First-principles data

Q: What does a mean-field microkinetic model on rev-vdW-DF2 (worse than guessing on published processes) give for thermal ALD of Mo on Mo(110) from MoO2(acac)2, then CH3CH2I, then H2 (doses: 10 Pa for 2 s then 100 Pa for 10 s then 100 Pa for 10 s, with 5 s purges, acac: acetylacetonate) (remark: this model missed its lab check; the model has no sink for the precursor's carbon, so any that stays limits growth; no growth of Mo, with solid MoC favoured; that may be false, as this functional puts deposition too far uphill)?
A: The net growth per cycle of molybdenum at a deposition temperature of 200 °C is 0.00 atoms/nm² and the net growth per cycle of molybdenum at a deposition temperature of 300 °C is 0.00 atoms/nm².

Q: What does a mean-field microkinetic model on rev-vdW-DF2 (worse than guessing on published processes) give for thermal Mo3Si ALD on Si-terminated Mo3Si(110) with Mo(N(CH3)2)4 as the molybdenum precursor and SiH3Cl as the subsequent co-reactant (doses: 10 Pa for 2 s then 100 Pa for 10 s, with 5 s purges) (remark: this model missed its lab check; growth from the precursor alone may be false; the model has no sink for the precursor's carbon, so any that stays limits growth; some by-products' volatility is assumed; saturation is unsure, as dense layers rebuild the surface; no growth of Mo3Si, with solid SiC favoured; that may be false, as this functional puts deposition too far uphill; the precursor alone deposits more if its residues can form a compound)?
A: The net growth per cycle of molybdenum at a deposition temperature of 100 °C is 0.022 atoms/nm² and the net growth per cycle of silicon at a deposition temperature of 100 °C is 0.044 atoms/nm².

Task: estimate the a mean-field microkinetic model on r²SCAN+rVV10//rev-vdW-DF2 (worse than guessing on published processes) result for thermal ALD of MoSi2 on Si-terminated hexagonal MoSi2(10-11) from MoF5, then SiH3Cl (doses: 10 Pa for 2 s then 100 Pa for 10 s, with 5 s purges) (remark: this model missed its lab check; some by-products' volatility is assumed; saturation is unsure, as dense layers rebuild the surface; self-limited growth, off the film's composition).
Answer: net growth per cycle of molybdenum at a deposition temperature of 300 °C 0.59 atoms/nm² and net growth per cycle of silicon at a deposition temperature of 300 °C 0.34 atoms/nm²